Simulation summary

rutile germania, +0.8% strain applied along the [100] axis by SevenNet-l3i5 (machine-learned potential) → frequency of the lowest Γ-point optical mode (negative values denote imaginary frequencies) 156.9 cm⁻¹
TiGePTe₂, isolated sheet, both in-plane lattice constants changed by -2% by PBEsol → frequency of the lowest Γ-point optical mode (negative values denote imaginary frequencies) 54.53 cm⁻¹
TaNbP₂ [Imm2, #44], (001) plane strained biaxially by +3% by PBEsol → frequency of the lowest Γ-point optical mode (negative values denote imaginary frequencies) 142.5 cm⁻¹
LaCd₄ [I4/mmm, #139] by PET-OMAD-S (machine-learned potential) → frequency of the lowest Γ-point optical mode (negative values denote imaginary frequencies) 51.99 cm⁻¹
Pd₃Ir₃GeSi₂ [P-6, #174] by MACE-MPA-0 (machine-learned potential) → frequency of the lowest Γ-point optical mode (negative values denote imaginary frequencies) 69.73 cm⁻¹
CdZn2Te3 [P3m1], +2% uniaxial strain along [1-100], other dimensions held by PBE → frequency of the lowest Γ-point optical mode (negative values denote imaginary frequencies) 31.68 cm⁻¹
In2PAs [P-4m2], +2.25% uniaxial strain along [001] by r²SCAN → frequency of the lowest Γ-point optical mode (negative values denote imaginary frequencies) 63.39 cm⁻¹
normal spinel magnesium orthotitanate [Fd-3m, #227] by r²SCAN → frequency of the lowest Γ-point optical mode (negative values denote imaginary frequencies) 209.9 cm⁻¹, direction-averaged optical dielectric constant 3.561, orientationally averaged refractive index in the long-wavelength limit 1.887, birefringence Δn (n_e − n_o) 0.000 [experiment: refractive index = 1.959 (cubic, at 589 nm)]
InGaSSe [R3m, #160], +1.5% strain applied along the [11-20] axis by PBE+D3(BJ) → frequency of the lowest Γ-point optical mode (negative values denote imaginary frequencies) 48.65 cm⁻¹
cubic PTO [Pm-3m, #221], Pmmm initial structure by PBEsol → frequency of the lowest Γ-point optical mode (negative values denote imaginary frequencies) -148.7 cm⁻¹
FeCoPtNi [Pmmm] by PET-OMat-S (machine-learned potential) → frequency of the lowest Γ-point optical mode (negative values denote imaginary frequencies) 129.8 cm⁻¹
alpha-Ti [P63/mmc], +1.5% uniaxial strain along [1-100] by MEAM (force field) → frequency of the lowest Γ-point optical mode (negative values denote imaginary frequencies) 170.8 cm⁻¹
AuBiPI [R3m, #160] by PET-OMat-S (machine-learned potential) (remark: doubtful: it relaxed to a cell whose proportions differ from the given one's by over 8%) → frequency of the lowest Γ-point optical mode (negative values denote imaginary frequencies) 45.13 cm⁻¹
SnSiO₄ [P2, #3] by rigid-ion Morse (force field) → frequency of the lowest Γ-point optical mode (negative values denote imaginary frequencies) 23.49 cm⁻¹
Al3P2As [P3m1] by PBEsol → frequency of the lowest Γ-point optical mode (negative values denote imaginary frequencies) 74.92 cm⁻¹, direction-averaged optical dielectric constant 8.703, orientationally averaged refractive index in the long-wavelength limit 2.950, birefringence Δn (n_e − n_o) -0.001
PtRu₂CoSi₄ [Pm, #6] by SevenNet-0 (machine-learned potential) → frequency of the lowest Γ-point optical mode (negative values denote imaginary frequencies) 85.81 cm⁻¹
Ni₃Sn₂Bi₂ [Cm, #8] by MACE-MPA-0 (machine-learned potential) → frequency of the lowest Γ-point optical mode (negative values denote imaginary frequencies) 70.74 cm⁻¹
ScVC₂ [R-3m, #166] by PET-OMat-S (machine-learned potential) → frequency of the lowest Γ-point optical mode (negative values denote imaginary frequencies) 169.7 cm⁻¹
InBGe [P6₃/mmc, #194] by PET-OMAD-S (machine-learned potential) → frequency of the lowest Γ-point optical mode (negative values denote imaginary frequencies) -30.32 cm⁻¹
cubic perovskite potassium tin iodide [Pm-3m, #221], under an applied pressure of 4 GPa by LDA (remark: doubtful: the k-mesh, or the interpolation on it, may be too coarse) → frequency of the lowest Γ-point optical mode (negative values denote imaginary frequencies) -43.20 cm⁻¹
LuHf₂Zr [Pmm2, #25] by PBE → frequency of the lowest Γ-point optical mode (negative values denote imaginary frequencies) 69.20 cm⁻¹
LaLuAl₂O₆ [P4/mmm, #123] by SevenNet-l3i5 (machine-learned potential) → frequency of the lowest Γ-point optical mode (negative values denote imaginary frequencies) -117.6 cm⁻¹
Hg2Zn3S4Se [R3m] by Stillinger-Weber (force field) → frequency of the lowest Γ-point optical mode (negative values denote imaginary frequencies) 38.73 cm⁻¹
GaBP2 [P3m1] by SevenNet-0 (machine-learned potential) → frequency of the lowest Γ-point optical mode (negative values denote imaginary frequencies) 139.0 cm⁻¹